Calculated properties

With r2SCAN+rVV10, we obtain for C$_{3}$H$_{5}$N$_{2}$NaO$_{4}$S (P2$_{1}$/c) a bandgap pressure coefficient α$_{P}$ of -18.1 meV/GPa, a theoretical band-gap deformation potential dE_g/d ln V of 0.42 eV, a theoretical direct band gap deformation potential ∂E$_{g}$,dir/∂ln V of 0.63 eV and a bulk modulus (K) of 23.0 GPa.
With r2SCAN, we obtain for AuV$_{2}$S$_{4}$ (Imm2) a bandgap pressure coefficient α$_{P}$ of -2.8 meV/GPa, a theoretical band-gap deformation potential dE_g/d ln V of 0.16 eV, a theoretical direct band gap deformation potential ∂E$_{g}$,dir/∂ln V of 2.44 eV, a d ln M/d ln V of 3.35 and a bulk modulus (K) of 57.7 GPa.
Calculations on MgGa$_{2}$O$_{4}$ (Cm) with r2SCAN yield a bandgap pressure coefficient α$_{P}$ of 40.8 meV/GPa, a theoretical band-gap deformation potential dE_g/d ln V of -7.80 eV, a theoretical direct band gap deformation potential ∂E$_{g}$,dir/∂ln V of -7.78 eV and a bulk modulus (K) of 191 GPa. As measured, MgGa2O4 (spinel, Fd-3m) has a bulk modulus of 192 GPa (derived from measured elastic constants).
With r2SCAN, we obtain for K$_{2}$Pt (Fm-3m) a bandgap pressure coefficient α$_{P}$ of 111 meV/GPa, a theoretical band-gap deformation potential dE_g/d ln V of -1.89 eV, a theoretical direct band gap deformation potential ∂E$_{g}$,dir/∂ln V of -1.83 eV and a bulk modulus (K) of 17.0 GPa.
With r2SCAN+U, we obtain for LaTiSiO$_{5}$ (C2/c) a bandgap pressure coefficient α$_{P}$ of -3.0 meV/GPa, a theoretical band-gap deformation potential dE_g/d ln V of 0.41 eV, a theoretical direct band gap deformation potential ∂E$_{g}$,dir/∂ln V of 0.41 eV, a d ln M/d ln V of 0.08 and a bulk modulus (K) of 138 GPa.
Calculations on Cu$_{2}$CdSnTe$_{3}$S (Cm) with r2SCAN+rVV10 yield a bandgap pressure coefficient α$_{P}$ of 22.5 meV/GPa, a theoretical band-gap deformation potential dE_g/d ln V of -1.27 eV, a theoretical direct band gap deformation potential ∂E$_{g}$,dir/∂ln V of -2.27 eV and a bulk modulus (K) of 56.3 GPa.
With r2SCAN, we obtain for Ca$_{2}$RhNbO$_{6}$ (P2$_{1}$/c) a bandgap pressure coefficient α$_{P}$ of 11.7 meV/GPa, a theoretical band-gap deformation potential dE_g/d ln V of -2.18 eV, a theoretical direct band gap deformation potential ∂E$_{g}$,dir/∂ln V of -2.09 eV and a bulk modulus (K) of 186 GPa.
Calculations on β-Ga$_{2}$O$_{3}$ (C2/m) with r2SCAN yield a bandgap pressure coefficient α$_{P}$ of 44.8 meV/GPa, a theoretical band-gap deformation potential dE_g/d ln V of -8.12 eV, a theoretical direct band gap deformation potential ∂E$_{g}$,dir/∂ln V of -8.30 eV and a bulk modulus (K) of 181 GPa. Experiment gives it a bulk modulus of 202 GPa (β).
With r2SCAN, we obtain for rhombohedral AgBiSe$_{2}$ a bandgap pressure coefficient α$_{P}$ of -13.9 meV/GPa, a theoretical band-gap deformation potential dE_g/d ln V of 0.85 eV, a theoretical direct band gap deformation potential ∂E$_{g}$,dir/∂ln V of 0.45 eV and a bulk modulus (K) of 60.9 GPa.
Calculations on SrAg$_{2}$MgF$_{6}$ (P2$_{1}$/c) with r2SCAN yield a bandgap pressure coefficient α$_{P}$ of 0.3 meV/GPa, a theoretical band-gap deformation potential dE_g/d ln V of -0.02 eV, a theoretical direct band gap deformation potential ∂E$_{g}$,dir/∂ln V of -0.35 eV and a bulk modulus (K) of 74.1 GPa.
With r2SCAN+rVV10, we obtain for CCl$_{4}$ phase III a bandgap pressure coefficient α$_{P}$ of -157 meV/GPa, a theoretical band-gap deformation potential dE_g/d ln V of 1.32 eV, a theoretical direct band gap deformation potential ∂E$_{g}$,dir/∂ln V of 1.05 eV and a bulk modulus (K) of 8.4 GPa.
With r2SCAN, we obtain for Ba$_{2}$La$_{2}$Cu$_{2}$Ti$_{2}$O$_{11}$ (P4/mmm) a bandgap pressure coefficient α$_{P}$ of 5.9 meV/GPa, a theoretical band-gap deformation potential dE_g/d ln V of -0.84 eV, a d ln M/d ln V of 0.12 and a bulk modulus (K) of 142 GPa.